Calculated properties

When ordered Sc₀.₂₅Al₀.₇₅N in #8 (+2% biaxial (100) strain at constant perpendicular cell length) is calculated with PBE, the harmonic mean of the directional hole effective masses is 2.853 m_e, the E(ε) − E(0) is 11.59 meV atom⁻¹ and the mean in-plane normal stress in the tension-positive convention is 7.888 GPa. We ran r2SCAN on Al1 Ga2 In2 P5 in #160 (-2.4% (0001) biaxial strain) and found that its harmonic mean of the directional hole effective masses is 0.307 m_e, its E(ε) − E(0) is 14.96 meV atom⁻¹ and its mean in-plane normal stress in the tension-positive convention is -4.506 GPa. When H1 In1 O2 in #31 is calculated with PBE (remark: doubtful), the harmonic mean of the directional hole effective masses is 1.818 m_e. When ordered HfS₁.₂Se₀.₈ in #8 (-1% (001) biaxial strain) is calculated with rev-vdW-DF2, the harmonic mean of the directional hole effective masses is 0.524 m_e. We ran RPBE on Br2 K2 P2 Zn3 in #46 (sheared by +4.5% between the [001] and [100] axes) and found that its harmonic mean of the directional hole effective masses is 1.193 m_e. We ran r2SCAN on ordered CuI₀.₂₅Cl₀.₇₅ in #215 (-1% (111) biaxial strain) and found that its harmonic mean of the directional hole effective masses is 0.843 m_e, its E(ε) − E(0) is 1.105 meV atom⁻¹ and its mean in-plane normal stress in the tension-positive convention is -0.704 GPa. We ran PBEsol on Br2 F1 Na1 Sn1 in #123 (remark: doubtful: the gap is so narrow that the bands may be inverted) and found that its harmonic mean of the directional hole effective masses is 0.041 m_e. When Al2 O6 Sn1 Sr1 in #121 (under an applied pressure of 2 GPa) is calculated with r2SCAN, the harmonic mean of the directional hole effective masses is 1.262 m_e. When Ag1 Li1 Nb1 O6 Ta1 in #146 (-2% axial strain in the [0001] direction) is calculated with PBE (remark: doubtful), the harmonic mean of the directional hole effective masses is 1.937 m_e. We ran r2SCAN on Ge6 Si5 Sn1 in #6 (+1.6% axial strain along [100] at fixed cross-section) and found that its harmonic mean of the directional hole effective masses is 0.135 m_e, its E(ε) − E(0) is 2.722 meV atom⁻¹ and its applied uniaxial stress (σ > 0 for tension) is 2.510 GPa. We ran LDA on Ge1 O8 Ti2 Zr1 in #8 (sheared by +1.5% between the [100] and [010] axes) (remark: doubtful) and found that its harmonic mean of the directional hole effective masses is 2.306 m_e. When Be3MgO4 in I-42m is calculated with revPBE (remark: doubtful), the harmonic mean of the directional hole effective masses is 1.081 m_e. We ran vdW-DF-C09 on Ge1 N4 Si2 in #11 and found that its harmonic mean of the directional hole effective masses is 1.070 m_e. We ran vdW-DF2 on Al1 Cu2 Ga1 S4 in #82 (+2.25% biaxial (001) strain at constant perpendicular cell length) and found that its harmonic mean of the directional hole effective masses is 0.500 m_e, its E(ε) − E(0) is 8.670 meV atom⁻¹ and its mean in-plane normal stress in the tension-positive convention is 2.771 GPa. We ran GFN1-xTB (tight binding) on B2 N1 P1 in #156 and found that its harmonic mean of the directional hole effective masses is 0.366 m_e, its isotropic shear modulus μ (Hill approximation) is 174.3 GPa, its VRH Young's modulus is 412.7 GPa, its elastic stiffness constant C11 is 435.2 GPa and its elastic stiffness constant C12 is 85.15 GPa. We ran PBEsol on Al1 Cu2 O4 Sc1 in #10 (remark: doubtful) and found that its harmonic mean of the directional hole effective masses is 1.227 m_e.